Simulation summary

r²SCAN gives ZnGe2O5 [P2_1/c, #14] an E_form of -1.68 eV/atom.
r²SCAN+rVV10 gives CuKSi10O21 [P2/c, #13] an E_form of -2.86 eV/atom.